gaseous OsO2F, name: fluorodioxoosmium
functional: binary-encounter-Bethe (BEB) theory on Hartree-Fock orbitals with an ωB97M-V threshold
remark: not checked against measurements; its ionization threshold is unsure; Hartree-Fock's electronic state may differ from DFT's
total electron-impact ionization cross section Q_ion(100 eV): 7.31 Å²
total electron-impact ionization cross section Q_ion(200 eV): 6.52 Å²
total electron-impact ionization cross section Q_ion(500 eV): 4.22 Å²
total electron-impact ionization cross section Q_ion(1000 eV): 2.66 Å²